Computed values

Ag2CdPbS2Se2 in Fmm2, +3.6% shear strain between [100] and [010] by MACE-MPA-0 (machine-learned potential) (remark: without LO-TO splitting) -> maximum zone-center phonon frequency (no LO-TO splitting) 254 cm-1
monoclinic Au4CaSrY2Zn4 in C2/m, +2.4% (001) biaxial strain by r2SCAN -> computed electronic band gap 0.0 eV
trigonal ordered Si0.5Ge0.25Sn0.25 in P3m1 by GFN1-xTB (tight binding) -> atomic volume 25 Å^3/atom
tetragonal AcAlO4Sr in I4mm by PBEsol -> C33 216.8 GPa, C44 80.85 GPa, VRH Poisson's ratio 0.279, longitudinal sound velocity vl (polycrystalline) 5.900 km s⁻¹, transverse sound velocity vt of the polycrystalline aggregate 3.268 km s⁻¹, elastic Debye temperature θD 460.0 K
SrZnC2O6 in R-3, -0.75% biaxial strain in the (10-10) plane by SevenNet-l3i5+D3(BJ) (machine-learned potential) -> elastic strain energy 0.472 meV/atom, half-trace of the in-plane stress tensor (compression negative) -0.853 GPa
SrAuCuGe2 in I-4m2 by PBEsol (remark: without LO-TO splitting) -> maximum zone-center phonon frequency (no LO-TO splitting) 216 cm-1
tetragonal AuCu2In in P4/mmm by HSE06 -> elastic Debye temperature θD 242.6 K
tetragonal AgBaCd2Zn in I4mm by LDA -> density of states within about 0.2 eV of the Fermi energy 0.652 states/eV per atom